DFT results

crystal; symmetry; system; method; remark; result
vanadium oxide VO; P4/nmm, tetragonal; -; GGA-PBEsol; -; "N(E) within ~0.2 eV of E_F 0.755 states/eV per atom; mean carrier speed at the Fermi energy 3.438 10⁵ m/s"
intermetallic CoPtNi; Imm2, orthorhombic; -; PBEsol+SOC; -; "N(E) within ~0.2 eV of E_F 0.999 states/eV per atom; maximum site-projected spin moment 1.790 μ_B; magnitude of the largest atomic orbital magnetic moment 0.064 μ_B"
intermetallic SrAgBi; I4₁md, tetragonal; external pressure of 1 GPa; WC; -; N(E) within ~0.2 eV of E_F 0.322 states/eV per atom
Si5C; I-4m2; +2.25% biaxial strain in the (001) plane, other dimensions held; r2SCAN meta-GGA; -; "N(E) within ~0.2 eV of E_F 0.025 states/eV per atom; strain energy per atom 13.51 meV atom⁻¹; half-trace of the in-plane stress tensor (compression negative) 5.603 GPa"
Sn7C; P-43m; -; TM; -; N(E) within ~0.2 eV of E_F 0.330 states/eV per atom
In₄BP₄Sb; R3m, rhombohedral; external pressure of 3 GPa; AM05; doubtful; N(E) within ~0.2 eV of E_F 0.128 states/eV per atom
In₃BP₄; P-4m2, tetragonal; same cell size and shape as Ga₃BP₄; GGA-PBEsol; -; N(E) within ~0.2 eV of E_F 0.083 states/eV per atom
strontium gold silicide SrAuSi; P6₃/mmc, hexagonal; -; LDA+SOC; -; N(E) within ~0.2 eV of E_F 0.748 states/eV per atom
CsKO₂Cl; Cm, monoclinic; same cell size and shape as CsRbO₂Cl; WC; -; N(E) within ~0.2 eV of E_F 1.909 states/eV per atom
ZrMo₂CN₂; I4mm, tetragonal; -; rMS-RPBEl; -; N(E) within ~0.2 eV of E_F 0.410 states/eV per atom
Ti2Os; P-3m1; -; WC; -; "N(E) within ~0.2 eV of E_F 0.921 states/eV per atom; spin polarization near E_F 0.40 %; maximum site-projected spin moment 0.831 μ_B"
cobalt aluminum silicide Co₂Al₂Si; P-3m1, trigonal; -; r2SCAN meta-GGA; -; N(E) within ~0.2 eV of E_F 0.588 states/eV per atom
intermetallic TaAg₃; P-6m2, hexagonal; -; HSE06 hybrid DFT; -; "N(E) within ~0.2 eV of E_F 0.383 states/eV per atom; mean carrier speed at the Fermi energy 7.349 10⁵ m/s"
Ti4C3; Cmmm; -; WC; -; N(E) within ~0.2 eV of E_F 0.445 states/eV per atom
InGeTe₂; R-3m, rhombohedral; -; DFT-LDA; -; "N(E) within ~0.2 eV of E_F 0.405 states/eV per atom; mean carrier speed at the Fermi energy 7.694 10⁵ m/s"
intermetallic Fe₅Co₃; R32, rhombohedral; -; r2SCAN+rVV10; -; "N(E) within ~0.2 eV of E_F 0.325 states/eV per atom; spin polarization near E_F -23.80 %; maximum site-projected spin moment 2.887 μ_B"